Calculated properties

r2SCAN+rVV10 with HSE06 band edges gives cubic BaF2(110) with a cubic NaBr(100) overlayer a valence offset (film less substrate) of 3.40 eV and a conduction offset (film less substrate) of -0.0977 eV.
r2SCAN+rVV10 gives hexagonal Nb2GaC(0001)/apatite Ca5P3O12F(0001) a shortest distance across of 1.99 Å and an interface dipole of 1.53 eV.